At the PBE+D3(BJ) level, Hf4S7Se (space group P3m1) (-2.25% biaxial strain in the (0001) plane, other dimensions held) shows a hole mass (harmonic mean over directions) of 0.312 m_e, an energy relative to the unstrained cell of 12.07 meV/atom and a mean in-plane stress, positive in tension of -4.084 GPa. At the DFT (PBEsol) level, In6 La1 Li1 (space group P4/mmm, #123) (+1% [110] uniaxial strain) (remark: doubtful: the k-mesh, or the interpolation on it, may be too coarse) shows a lattice constant a of 4.660 Å, a lattice constant c of 8.942 Å, a density of 7.140 g/cm³, a mean distance to the nearest neighbour of 3.154 Å, a shortest distance from La to its first shell of neighbours of 3.270 Å and a mean transverse strain of -0.394 %. According to DFT (PBEsol), ordered InTe₀.₅S₀.₅ (space group Fmmm, #69) (-0.8% isotropic strain within the (001) plane) has an energy relative to the unstrained cell of 1.045 meV/atom and a mean in-plane stress, positive in tension of -0.555 GPa. According to DFT-LDA, Fe1 Mo2 (space group P-3m1, #164) (P-3m1 ordering, 42% unlike pairs) has a theoretical band gap of 0.00 eV. At the r2SCAN meta-GGA level, ordered Ga₀.₆Al₀.₄P₀.₄Sb₀.₆ (space group Imm2, #44) (remark: doubtful) shows a mean electron effective mass of 0.13 electron masses. At the DFT (PBEsol) level, Ge1 Ni1 Si1 (space group F-43m, #216) (-2% isotropic strain within the (001) plane) shows a volume of 14.0 Å³ per atom. At the SevenNet-0 (machine-learned potential) level, Ba1 Cu2 La1 O6 (space group P4/mmm, #123) shows a shear modulus (Hill average) of 57.28 GPa, a Young's modulus (Hill average) of 151.3 GPa, an elastic constant C11 of 213.6 GPa, an elastic constant C12 of 109.8 GPa, an elastic constant C13 of 104.4 GPa and an elastic constant C33 of 205.3 GPa. According to DFT (PBEsol), Ni1 Si1 V1 (space group F-43m, #216) has a bulk modulus of 184 GPa. At the DFT-LDA level, L12 Au₃Ag (space group Pm-3m, #221) shows a bulk modulus of 172 GPa. According to PBE+D3(BJ), Ge1 Mg1 N2 (space group P3m1, #156) (+1% isotropic strain within the (0001) plane) has an energy relative to the unstrained cell of 2.203 meV/atom and a mean in-plane stress, positive in tension of 3.031 GPa. At the SevenNet-0 (machine-learned potential) level, ordered W₀.₆Mo₀.₄Si₂ (space group C2/m, #12) shows a bulk modulus of 215 GPa. At the DFT (PBEsol) level, Cd2 S3 Zn1 (space group I-4m2, #119) shows a mean electron effective mass of 0.13 electron masses.